Computed values

WC gives monoclinic Sc3GaBAlN6 (space group Cm) (remark: doubtful: it includes the strain energy of another functional's geometry) an energy of mixing from Sc3Ga2AlN6 and Sc3B2AlN6 in the Cm structure of 5.964 meV/atom.